Calculated properties

Q: What does HSE06 give for palladium on the silicon site (PdSi) in beta-Si3N4 (charge -2, spin 1, about Cs symmetry, nucleus: N with 2 Si at 1.65 Å and 1 Pd at 2.06 Å, 2.06 Å from the atom with the most spin)?
A: The isotropic hyperfine parameter A_iso of ¹⁴N is 22.6 MHz, the nitrogen-14 anisotropic hyperfine parameter (A∥ − a)/2 is 4.42 MHz, the ¹⁴N NQCC is -2.16 MHz, the asymmetry parameter of the electric-field-gradient (EFG) tensor is 0.26, the integrated spin magnetization in the atom's Voronoi volume is 0.176 electrons and the site-projected net spin of s character (PAW sphere) is 0.017 electrons.

Q: What does r2SCAN on HSE06 geometries give for silicon on the boron site neighboring a missing boron atom (SiB–VB) in hexagonal BN (at the measured lattice, charge -1, spin 1/2, about C1 symmetry, nucleus: N with 3 B at 1.44 to 1.47 Å, 2.44 Å from the atom with the most spin) (remark: in a test radical the isotropic part was over 25% off the all-electron value)?
A: The isotropic hyperfine parameter A_iso of ¹⁴N is 11.8 MHz and the nitrogen-14 anisotropic hyperfine parameter (A∥ − a)/2 is 1.95 MHz.

Task: estimate the r2SCAN on HSE06 geometries result for silicon on the hafnium site neighboring the nitrogen interstitial (Si(Hf)–N(i)) in monoclinic HfO2 (charge +2, spin 1/2, about C1 symmetry, nucleus: N with 2 O at 1.30 to 1.32 Å and 1 Si at 1.78 Å, part of the defect and with the most spin) (remark: in a test radical the isotropic part was over 25% off the all-electron value).
Answer: isotropic hyperfine parameter A_iso of ¹⁴N 52.3 MHz and nitrogen-14 anisotropic hyperfine parameter (A∥ − a)/2 37.2 MHz

Task: estimate the PBEsol on HSE06 geometries result for yttrium on the aluminum site neighboring zirconium on the aluminum site (YAl–ZrAl) in AlN (charge -1, spin 1, about Cs symmetry, nucleus: N with 2 Al at 1.80 Å, 1 Zr at 2.10 Å and 1 Y at 2.25 Å, 2.1 Å from the atom with the most spin) (remark: sensitive to the k-mesh).
Answer: isotropic hyperfine parameter A_iso of ¹⁴N -1.90 MHz, nitrogen-14 anisotropic hyperfine parameter (A∥ − a)/2 -0.60 MHz, ¹⁴N NQCC 0.66 MHz and integrated spin magnetization in the atom's Voronoi volume 0.095 electrons

Q: What does HSE06 give for lithium on the gallium site neighboring silicon on the gallium site (LiGa–SiGa) in GaN (charge +1, spin 1, about C1 symmetry, nucleus: N with 3 Ga at 1.90 to 1.92 Å and 1 Li at 1.93 Å, 3.37 Å from the atom with the most spin)?
A: The isotropic hyperfine parameter A_iso of ¹⁴N is 3.48 MHz, the nitrogen-14 anisotropic hyperfine parameter (A∥ − a)/2 is 1.77 MHz, the ¹⁴N NQCC is -1.47 MHz, the asymmetry parameter of the electric-field-gradient (EFG) tensor is 0.11, the integrated spin magnetization in the atom's Voronoi volume is 0.078 electrons and the site-projected net spin of s character (PAW sphere) is 0.003 electrons.

Task: estimate the HSE06 result for fluorine on the oxygen site neighboring an oxygen-on-nitrogen antisite defect (FO–ON) in sinoite (Si2N2O) (charge +1, spin 1/2, about C1 symmetry, nucleus: N with 3 Si at 1.70 to 1.74 Å, 3.16 Å from the atom with the most spin) (remark: this charge is never the stable one).
Answer: isotropic hyperfine parameter A_iso of ¹⁴N 2.02 MHz, nitrogen-14 anisotropic hyperfine parameter (A∥ − a)/2 0.41 MHz, ¹⁴N NQCC -2.42 MHz, asymmetry parameter of the electric-field-gradient (EFG) tensor 0.07, integrated spin magnetization in the atom's Voronoi volume 0.011 electrons and site-projected net spin of s character (PAW sphere) 0.001 electrons

Q: What does HSE06 give for gallium on the hafnium site neighboring nitrogen on the oxygen site (GaHf–NO) in ordered Hf0.5Zr0.5O2 in Pc (polar orthorhombic phase, Hf and Zr in alternate (001) planes, charge -1, spin 1/2, on the O site with 2 Hf and 1 Zr at a mean 2.11 Å, about C1 symmetry, nucleus: N with 1 Ga at 1.95 Å, 1 Hf at 2.22 Å and 1 Zr at 2.25 Å, part of the defect and with the most spin) (remark: this charge is never the stable one)?
A: The isotropic hyperfine parameter A_iso of ¹⁴N is 24.4 MHz, the nitrogen-14 anisotropic hyperfine parameter (A∥ − a)/2 is 38.4 MHz, the ¹⁴N NQCC is 5.35 MHz, the asymmetry parameter of the electric-field-gradient (EFG) tensor is 0.47, the integrated spin magnetization in the atom's Voronoi volume is 0.876 electrons and the site-projected net spin of s character (PAW sphere) is 0.020 electrons.

Q: What does r2SCAN on HSE06 geometries give for fluorine on the oxygen site neighboring nitrogen on the oxygen site (FO–NO) in hexagonal La2O3 in P-3m1 (charge -1, spin 1/2, on the O site with 6 La at a mean 2.73 Å and the O site with 4 La at a mean 2.39 Å, about Cs symmetry, nucleus: N with 4 La at 2.30 to 2.40 Å, part of the defect, 4.63 Å from the atom with the most spin) (remark: this charge is never the stable one; the defect's images may have set the spin's place; in a test radical the isotropic part was over 25% off the all-electron value)?
A: The isotropic hyperfine parameter A_iso of ¹⁴N is 1.63 MHz and the nitrogen-14 anisotropic hyperfine parameter (A∥ − a)/2 is 1.71 MHz.

Q: What does r2SCAN on HSE06 geometries give for N on O's site next to N on O's site in monoclinic ZrO2 in P21/c (charge +2, spin 1, on the O site with 3 Zr at a mean 2.09 Å and the O site with 3 Zr at a mean 2.09 Å, about C1 symmetry, nucleus: N with 1 N at 1.26 Å and 2 Zr at 2.23 to 2.28 Å, part of the defect and with the most spin) (remark: the ground state is unsure; in a test radical the isotropic part was over 25% off the all-electron value)?
A: The isotropic hyperfine parameter A_iso of ¹⁴N is 22.6 MHz and the nitrogen-14 anisotropic hyperfine parameter (A∥ − a)/2 is -11.1 MHz.